Computed values

gas-phase reaction e + InO(OH) → OH⁺ + InO + 2e by CCSD(T)//ωB97X-D3(BJ) (remark: not checked against measurements) => thermochemical threshold energy at 0 K 16.07 eV
the gas-phase dissociative electron attachment e⁻ + HfF2Cl → HfFCl⁻ + F by PBE0-D3(BJ)//ωB97X-D3(BJ) (remark: not checked against measurements) => thermochemical threshold energy at 0 K 5.64 eV
gas-phase dissociative ionization e⁻ + GeMe3(O2CH) → GeMe3 + O2CH⁺ (rearranged) + 2 e⁻ by r2SCAN-D4//ωB97X-D3(BJ) (remark: not checked against measurements) => thermochemical threshold energy at 0 K 12.01 eV
the gas-phase dissociative ionization e⁻ + B(NMe3) → B + NMe3⁺ + 2 e⁻ by PBE0-D3(BJ)//ωB97X-D3(BJ) (remark: not checked against measurements) => thermochemical threshold energy at 0 K 8.64 eV
I-atom loss on electron ionization of gaseous GaHI$_2$ (products: GaHI⁺ + I + 2 e⁻) by CCSD(T)//ωB97X-D3(BJ) (remark: not checked against measurements) => thermochemical threshold energy at 0 K 10.16 eV
Cl-loss channel forming Si(CF$_3$)⁻ in DEA to gaseous Si(CF$_3$)Cl by r2SCAN-D4//ωB97X-D3(BJ) (remark: not checked against measurements) => thermochemical threshold energy at 0 K 2.41 eV
gas-phase EI fragmentation pathway MoSF + e⁻ → MoS + F⁺ + 2e⁻ by PBE0-D3(BJ)//ωB97X-D3(BJ) (remark: not checked against measurements) => thermochemical threshold energy at 0 K 22.91 eV
neutral loss of CO on electron ionization of gaseous FeCl$_2$(CO) (products: FeCl$_2$⁺ + CO + 2 e⁻) by r2SCAN-D4//ωB97X-D3(BJ) (remark: not checked against measurements) => thermochemical threshold energy at 0 K 10.36 eV
gas-phase dissociative ionization e⁻ + TaCl4(OtBu) → TaCl4 + OtBu⁺ (rearranged) + 2 e⁻ by B2GP-PLYP-D3(BJ)//ωB97X-D3(BJ) (remark: not checked against measurements) => thermochemical threshold energy at 0 K 10.36 eV
reaction AlF(NH$_2$)$_2$(g) + e⁻ → Al(NH$_2$)$_2$(g) + F⁻(g) by r2SCAN-D4//ωB97X-D3(BJ) (remark: not checked against measurements) => thermochemical threshold energy at 0 K 3.45 eV
the gas-phase dissociative ionization e⁻ + NiCl(NH2) → Ni(NH2) + Cl⁺ + 2 e⁻ by ωB97M-V//ωB97X-D3(BJ) (remark: not checked against measurements) => thermochemical threshold energy at 0 K 17.18 eV
gas-phase dissociative ionization e⁻ + SiMe3Br → SiMe2Br + CH3⁺ + 2 e⁻ by PBE0-D3(BJ)//ωB97X-D3(BJ) (remark: not checked against measurements) => thermochemical threshold energy at 0 K 13.77 eV